With r²SCAN, we obtain for substitutional Zn on the In site (Zn_In) in InBiO4 (No. 13) (1 in every 4 substituted) a calculated gap between the highest occupied and lowest unoccupied levels of 0.066 eV.
With HSE06, we obtain for ordered Sn0.3125Ge0.6875 (No. 115) a calculated gap between the highest occupied and lowest unoccupied levels of 0.000 eV.
Calculations on Te substituting for I in Ba2AgO6I (R-3) (1 in 4) with DSH yield a calculated gap between the highest occupied and lowest unoccupied levels of 0.000 eV.
With HSE06, we obtain for substitutional Bi on the Sn site (Bi_Sn) in Sn6SiO8 (No. 216) (16.7% Bi doping) a calculated gap between the highest occupied and lowest unoccupied levels of 0.401 eV, a cell spin magnetic moment of 0.999 μ_B and a maximum local spin moment of 0.368 μ_B.
With LDA, we obtain for substitutional S on the At site (S_At) in AgIn2Po3At (No. 1) (1 in every 4 substituted) a calculated gap between the highest occupied and lowest unoccupied levels of 0.000 eV.
With r²SCAN, we obtain for substitutional Cl on the Se site (Cl_Se) in ordered HgSe0.25Te0.75 (No. 31) (1 in every 4 substituted) a calculated gap between the highest occupied and lowest unoccupied levels of 0.000 eV.
Calculations on neutral interstitial Cu (Cu_i) in In2Al4P5Sb (No. 156) (36 atoms/cell) with LDA (remark: doubtful) yield a calculated gap between the highest occupied and lowest unoccupied levels of 0.000 eV.
With PBEsol, we obtain for Al substituting for Hg (site 3 of 4) in Mg2Hg4Se3Te3 (P1) (1 in 12) a calculated gap between the highest occupied and lowest unoccupied levels of 0.000 eV.
With LDA, we obtain for platinum(II) sulfide (No. 84) a calculated gap between the highest occupied and lowest unoccupied levels of 0.122 eV.
Calculations on substitutional Mg on the In site (Mg_In) (next to 2 As and 2 Sb) in In3Al3As4Sb2 (No. 3) (1 in every 6 substituted) with HSE06 yield a calculated gap between the highest occupied and lowest unoccupied levels of 0.000 eV.
With HSE06, we obtain for neutral interstitial H (H_i) in ScVCr2O6 (No. 146) (40 atoms/cell) a calculated gap between the highest occupied and lowest unoccupied levels of 0.449 eV, a cell spin magnetic moment of 15 μ_B and a maximum local spin moment of 2.576 μ_B.
With PBEsol, we obtain for substitutional Co on the Ga site (Co_Ga) in AgZn2GaSe4 (No. 6) (1 in every 4 substituted) (remark: doubtful: the moment doesn't fit the electron count, so bands are partly filled on this k-mesh) a calculated gap between the highest occupied and lowest unoccupied levels of 0.000 eV.
With HSE06, we obtain for AlSn5Ge8Te14 (No. 1) (dopants close together) a calculated gap between the highest occupied and lowest unoccupied levels of 0.000 eV.
Calculations on a neutral Sr-on-Cs antisite (Sr_Cs) in Cs2SrMgBi2 (No. 115) (24 atoms/cell) with r²SCAN yield a calculated gap between the highest occupied and lowest unoccupied levels of 0.000 eV.
With HSE06, we obtain for substitutional Ru on the Nb site (Ru_Nb) in fergusonite lanthanum niobate (25% Ru doping) a calculated gap between the highest occupied and lowest unoccupied levels of 1.856 eV, a cell spin magnetic moment of 1 μ_B and a maximum local spin moment of 0.555 μ_B.
With rev-vdW-DF2, we obtain for a neutral Cd-on-Pb antisite in PbCdSn2Te4 (P2/m) (32-atom cell) a calculated gap between the highest occupied and lowest unoccupied levels of 0.000 eV.
With LDA, we obtain for substitutional In on the Mo site (In_Mo) in wolframite-type magnesium molybdate (1 in every 4 substituted) a calculated gap between the highest occupied and lowest unoccupied levels of 0.000 eV.
With HSE06, we obtain for a neutral Sb vacancy (V_Sb) (site 3 of 3) in Ga2Al5As4Sb3 (No. 160) (42 atoms/cell) a calculated gap between the highest occupied and lowest unoccupied levels of 0.000 eV.
With evGW@r²SCAN, we obtain for a neutral Sn vacancy (V_Sn) in strontium orthostannate (No. 55) (28 atoms/cell) a calculated gap between the highest occupied and lowest unoccupied levels of 2.343 eV.
Calculations on a neutral Te vacancy (V_Te) (site 1 of 2) in Ba2CuTeO6 (No. 12) (40 atoms/cell) with PBEsol yield a calculated gap between the highest occupied and lowest unoccupied levels of 0.000 eV.
With HSE06, we obtain for substitutional Te on the Cl site (Te_Cl) in a sheet of MnSn2O2Cl2 (1 in every 10 substituted) (remark: not the ground state) a calculated gap between the highest occupied and lowest unoccupied levels of 0.544 eV, a cell spin magnetic moment of 24 μ_B and a maximum local spin moment of 4.557 μ_B.
With PBEsol, we obtain for a neutral Ge vacancy (V_Ge) (site 2 of 2) in ScGe2TaO8 (No. 82) (24 atoms/cell) a calculated gap between the highest occupied and lowest unoccupied levels of 0.107 eV.
With HSE06, we obtain for substitutional C on the Se site (C_Se) in wurtzite cadmium selenide (1 in every 18 substituted) a calculated gap between the highest occupied and lowest unoccupied levels of 0.806 eV, a cell spin magnetic moment of 2 μ_B and a maximum local spin moment of 0.644 μ_B.
With optB86b-vdW, we obtain for Ga7P6Sb (No. 160) a calculated gap between the highest occupied and lowest unoccupied levels of 0.000 eV.
With PBEsol, we obtain for a neutral Sb-on-In antisite (Sb_In) (site 6 of 6) in In6P2AsSb3 (No. 6) (24 atoms/cell) a calculated gap between the highest occupied and lowest unoccupied levels of 0.000 eV.
Calculations on a neutral Pd-on-Te antisite in SrPdTe (P63/mmc) (24-atom cell) with r²SCAN yield a calculated gap between the highest occupied and lowest unoccupied levels of 0.000 eV.
With LDA, we obtain for Pd substituting for Mg (site 1 of 2) in Mg2SiO4 (P-3m1) (1 in 8) a calculated gap between the highest occupied and lowest unoccupied levels of 0.117 eV.
With HSE06, we obtain for substitutional Ni on the Co site (Ni_Co) in CoAsO4 (No. 30) (1 in every 4 substituted) a calculated gap between the highest occupied and lowest unoccupied levels of 1.429 eV, a cell spin magnetic moment of 1 μ_B and a maximum local spin moment of 0.879 μ_B.
With PBE0, we obtain for the neutral Sb self-interstitial (Sb_i) in LaPtSbO6 (No. 149) (54 atoms/cell) a calculated gap between the highest occupied and lowest unoccupied levels of 2.071 eV, a cell spin magnetic moment of 1 μ_B and a maximum local spin moment of 0.252 μ_B.
Calculations on Sn6S2SeTe3 (No. 12) with HSE06 yield a calculated gap between the highest occupied and lowest unoccupied levels of 0.000 eV.
With HSE06, we obtain for Pb substituting for In (site 4 of 4) in In4AlAsSb4 (P1) (1 in 12) a calculated gap between the highest occupied and lowest unoccupied levels of 0.000 eV.
With PBEsol, we obtain for a neutral Lu vacancy (Vac_Lu) in LuVNO (No. 123) (32 atoms/cell) a calculated gap between the highest occupied and lowest unoccupied levels of 0.000 eV.